## atomic Mo bound to the chlorine-modified Mo(321) surface (7.2 Cl adatoms per nm²), 1.11 nm² cell
rev-vdW-DF2 results
nearest-neighbor distance from adsorbate Mo to surface Mo: 2.50 angstrom

## adsorbed Mo(HCl)(NH2) on β-phase Mo2N(001) with a mixed Mo–N termination
rev-vdW-DF2 results
remark: some starts fell apart, so it may be short-lived
nearest-neighbor distance from adsorbate Mo to surface Mo: 2.49 angstrom
d_min(N–Mo), adsorbate N to surface Mo: 2.17 angstrom
d_Mo–Cl of the adsorbed species: 2.51 angstrom
d_Cl–H of the adsorbed species: 1.33 angstrom
d_Mo–N of the adsorbed species: 2.14 angstrom
d_N–H of the adsorbed species: 1.03 angstrom